Calculated properties

| crystal | space group | case | method | DOS near EF (about ±0.4 eV) [states/eV per atom] |
|---|---|---|---|---|
| Ge3Sn2Pb3 | Fmm2 | - | LAK | 0.144 |
| NiAl8 | I4/mmm | neutral aluminum vacancy (next to 11 Al and 1 Ni), calculated in a cell of 27 atoms | DFT (PBEsol) | 0.455 |
| D022 vanadium trialuminide | - | - | PBEsol+SOC | 0.299 |
| MgY2ScC | P4/mmm | - | r2SCAN meta-GGA | 0.837 |